Simulation summary

| Formula | Space group | Theory | Result |
|---|---|---|---|
| monoclinic Ni4MnGe | C2/m, no. 12 | HSEsol | net magnetic moment μ 1.03 μB/atom |
| rhombohedral Zn2AgMg4Sr | R-3m, no. 166 | r²SCAN | lattice parameter a 4.660 Å; unit-cell edge length c 29.30 Å |